DFT results

Q: What does r2SCAN give for ordered Ba<sub>0.25</sub>Sr<sub>0.75</sub>Mg [P4/mmm]?
A: The shear modulus is 11.4 GPa, the elastic modulus is 28.5 GPa, the Poisson's ratio σ is 0.25, the density ρ is 2.71 g/cm³, the K is 19.3 GPa and the elastic anisotropy (universal index) is 2.6.

Task: estimate the r2SCAN result for Y<sub>2</sub>CoPt<sub>3</sub>Ga<sub>4</sub> [P-4m2].
Answer: shear modulus 25.5 GPa, elastic modulus 71.7 GPa, Poisson's ratio σ 0.41, density ρ 10.2 g/cm³, K 126 GPa and elastic anisotropy (universal index) 2.5

Task: estimate the r2SCAN result for Ca<sub>2</sub>PdSi<sub>3</sub> [Fmmm].
Answer: shear modulus 46.4 GPa, elastic modulus 116 GPa, Poisson's ratio σ 0.24, density ρ 3.61 g/cm³, K 69.2 GPa and elastic anisotropy (universal index) 0.66

Task: estimate the r2SCAN result for Hf<sub>2</sub>ZrCu [P4/mmm].
Answer: shear modulus 51.8 GPa, elastic modulus 135 GPa, Poisson's ratio σ 0.30, density ρ 10.8 g/cm³, K 115 GPa and elastic anisotropy (universal index) 0.33

Q: What does r2SCAN give for LaGa<sub>2</sub> [P6/mmm]?
A: The shear modulus is 57.8 GPa, the elastic modulus is 137 GPa, the Poisson's ratio σ is 0.19, the density ρ is 6.44 g/cm³, the K is 71.9 GPa and the elastic anisotropy (universal index) is 0.11.

Q: What does r2SCAN give for Ta<sub>14</sub>NbRh [Cmmm]?
A: The shear modulus is 64.4 GPa, the elastic modulus is 175 GPa, the Poisson's ratio σ is 0.36, the density ρ is 16 g/cm³, the K is 207 GPa and the elastic anisotropy (universal index) is 0.02.

Task: estimate the r2SCAN result for CaYPd<sub>4</sub>Al<sub>2</sub> [P-6m2].
Answer: shear modulus 33.6 GPa, elastic modulus 88.8 GPa, Poisson's ratio σ 0.32, density ρ 6.62 g/cm³, K 79.9 GPa and elastic anisotropy (universal index) 0.17

Q: What does r2SCAN give for CsSrF<sub>3</sub> [Pm-3m]?
A: The shear modulus is 22.0 GPa, the elastic modulus is 56.7 GPa, the Poisson's ratio σ is 0.29, the density ρ is 4.26 g/cm³, the K is 45.0 GPa and the elastic anisotropy (universal index) is 1.5.

Q: What does r2SCAN give for CaAl<sub>2</sub>O<sub>4</sub> [P6<sub>3</sub>]?
A: The shear modulus is 46.3 GPa, the elastic modulus is 118 GPa, the Poisson's ratio σ is 0.27, the density ρ is 2.94 g/cm³, the K is 81.2 GPa and the elastic anisotropy (universal index) is 0.21.
As measured, CaAl2O4 (monoclinic, P21/c) has a density of 2.98 g/cm³ (298 K).

Q: What does r2SCAN give for TiV2B4 [Immm]?
A: The shear modulus is 252 GPa, the elastic modulus is 580 GPa, the Poisson's ratio σ is 0.15, the density ρ is 5.22 g/cm³, the K is 276 GPa and the elastic anisotropy (universal index) is 0.12.

Task: estimate the r²SCAN+U+rVV10 result for MoOF [C2/m].
Answer: shear modulus 42.4 GPa, elastic modulus 105 GPa, Poisson's ratio σ 0.24, density ρ 5.73 g/cm³, K 38.7 GPa and elastic anisotropy (universal index) 7.3

Q: What does r2SCAN give for Sr<sub>2</sub>IrAuIn<sub>4</sub> [Amm2]?
A: The shear modulus is 27.7 GPa, the elastic modulus is 71.3 GPa, the Poisson's ratio σ is 0.28, the density ρ is 8.49 g/cm³, the K is 52.5 GPa and the elastic anisotropy (universal index) is 0.77.

Task: estimate the r²SCAN+rVV10 result for LaRhBi<sub>2</sub> [P4/nmm].
Answer: shear modulus 33.7 GPa, elastic modulus 87.2 GPa, Poisson's ratio σ 0.29, density ρ 10.3 g/cm³, K 69.3 GPa and elastic anisotropy (universal index) 0.20

Q: What does r2SCAN give for ZnGa<sub>2</sub>Al<sub>3</sub> [P-1]?
A: The shear modulus is 17.2 GPa, the elastic modulus is 48.2 GPa, the Poisson's ratio σ is 0.40, the density ρ is 4.91 g/cm³, the K is 77.5 GPa and the elastic anisotropy (universal index) is 0.22.

Task: estimate the r2SCAN result for Sc2Se [Cmcm].
Answer: shear modulus 42.8 GPa, elastic modulus 107 GPa, Poisson's ratio σ 0.25, density ρ 4.15 g/cm³, K 72.7 GPa and elastic anisotropy (universal index) 0.33

Q: What does r²SCAN+rVV10 give for LiBNH5 [Pbca]?
A: The shear modulus is 11.4 GPa, the elastic modulus is 29.0 GPa, the Poisson's ratio σ is 0.27, the density ρ is 1.05 g/cm³, the K is 20.7 GPa and the elastic anisotropy (universal index) is 1.2.

Task: estimate the r2SCAN result for NaAgC<sub>2</sub> [P4/mmm].
Answer: shear modulus 20.2 GPa, elastic modulus 52.3 GPa, Poisson's ratio σ 0.29, density ρ 3.50 g/cm³, K 27.5 GPa and elastic anisotropy (universal index) 21

Task: estimate the r2SCAN result for Ta2ZnGa2Al3 [P-4m2].
Answer: shear modulus 105 GPa, elastic modulus 252 GPa, Poisson's ratio σ 0.20, density ρ 8.71 g/cm³, K 141 GPa and elastic anisotropy (universal index) 0.32

Q: What does r2SCAN give for GaPO<sub>2</sub>S<sub>2</sub> [C2]?
A: The shear modulus is 22.3 GPa, the elastic modulus is 54.2 GPa, the Poisson's ratio σ is 0.21, the density ρ is 2.88 g/cm³, the K is 29.8 GPa and the elastic anisotropy (universal index) is 1.0.

Q: What does r²SCAN+rVV10 give for W(PO<sub>4</sub>)<sub>2</sub> [P-3m1]?
A: The shear modulus is 67.3 GPa, the elastic modulus is 161 GPa, the Poisson's ratio σ is 0.20, the density ρ is 4.80 g/cm³, the K is 64.6 GPa and the elastic anisotropy (universal index) is 2.2.

Task: estimate the r2SCAN result for VPd<sub>5</sub> [Cmmm].
Answer: shear modulus 65.5 GPa, elastic modulus 175 GPa, Poisson's ratio σ 0.34, density ρ 11 g/cm³, K 183 GPa and elastic anisotropy (universal index) 1.3

Task: estimate the r2SCAN result for BiMg<sub>2</sub>SbO<sub>6</sub> [R3].
Answer: shear modulus 68.6 GPa, elastic modulus 176 GPa, Poisson's ratio σ 0.28, density ρ 6.52 g/cm³, K 133 GPa and elastic anisotropy (universal index) 0.29

Task: estimate the r²SCAN+U result for MgNiSiO<sub>4</sub> [Pnma].
Answer: shear modulus 84.8 GPa, elastic modulus 214 GPa, Poisson's ratio σ 0.26, density ρ 4.07 g/cm³, K 147 GPa and elastic anisotropy (universal index) 0.17

Q: What does r²SCAN+rVV10 give for Ba6RhO2 [C2/m]?
A: The shear modulus is 6.2 GPa, the elastic modulus is 15.7 GPa, the Poisson's ratio σ is 0.26, the density ρ is 4.11 g/cm³, the K is 9.3 GPa and the elastic anisotropy (universal index) is 2.8.

Task: estimate the r2SCAN result for Sc<sub>6</sub>RuGa<sub>2</sub> [P-62m].
Answer: shear modulus 37.5 GPa, elastic modulus 97.2 GPa, Poisson's ratio σ 0.30, density ρ 4.54 g/cm³, K 80.1 GPa and elastic anisotropy (universal index) 1.6

Q: What does r2SCAN give for MgPt7 [Fm-3m]?
A: The shear modulus is 73.0 GPa, the elastic modulus is 199 GPa, the Poisson's ratio σ is 0.36, the density ρ is 19 g/cm³, the K is 241 GPa and the elastic anisotropy (universal index) is 0.23.

Q: What does r2SCAN give for CaSO<sub>4</sub> [Pmn2<sub>1</sub>]?
A: The shear modulus is 28.0 GPa, the elastic modulus is 72.9 GPa, the Poisson's ratio σ is 0.30, the density ρ is 2.95 g/cm³, the K is 59.1 GPa and the elastic anisotropy (universal index) is 0.65.
In experiments on CaSO4 (CaSO4 II (anhydrite), Cmcm), the density is 2.96 g/cm³. In experiments on CaSO4 (anhydrite, Cmcm), the shear modulus is 34 GPa, the Young's modulus is 79 GPa, the Poisson's ratio is 0.27 (isotropic polycrystal average) and the bulk modulus is 54.38 GPa (298 K).

Q: What does r2SCAN give for ZrTi<sub>2</sub>O<sub>6</sub> [P1]?
A: The shear modulus is 67.8 GPa, the elastic modulus is 180 GPa, the Poisson's ratio σ is 0.33, the density ρ is 4.79 g/cm³, the K is 161 GPa and the elastic anisotropy (universal index) is 1.2.
When ZrTi2O6 (srilankite, Pbcn) is measured, the density is 4.77 g/cm³.

Task: estimate the r2SCAN result for Ba<sub>2</sub>CaO<sub>3</sub> [P-3m1].
Answer: shear modulus 42.1 GPa, elastic modulus 108 GPa, Poisson's ratio σ 0.29, density ρ 5.39 g/cm³, K 83.8 GPa and elastic anisotropy (universal index) 0.11

Q: What does r2SCAN give for Ba5Zn4Al [P4/mmm]?
A: The shear modulus is 16.2 GPa, the elastic modulus is 39.6 GPa, the Poisson's ratio σ is 0.22, the density ρ is 4.73 g/cm³, the K is 23.4 GPa and the elastic anisotropy (universal index) is 0.27.

Task: estimate the r2SCAN result for ordered Hf<sub>0.5</sub>Zr<sub>0.5</sub>O<sub>2</sub> [P-4m2].
Answer: shear modulus 63.4 GPa, elastic modulus 171 GPa, Poisson's ratio σ 0.35, density ρ 8.25 g/cm³, K 188 GPa and elastic anisotropy (universal index) 7.2

Q: What does r²SCAN+rVV10 give for nitronium nitrate (N<sub>2</sub>O<sub>5</sub>)?
A: The shear modulus is 11.2 GPa, the elastic modulus is 29.6 GPa, the Poisson's ratio σ is 0.31, the density ρ is 2.27 g/cm³, the K is 25.3 GPa and the elastic anisotropy (universal index) is 0.57.
In the lab, N2O5 (P63/mmc) shows a density of 2000 kg/m³ (solid, 298 K).